Simulation summary

| Compound | Symmetry | System | Functional | Surface energy [J/m²] |
|---|---|---|---|---|
| K2Si | R-3m | (10-17) facet | r²SCAN+rVV10 | 0.31 |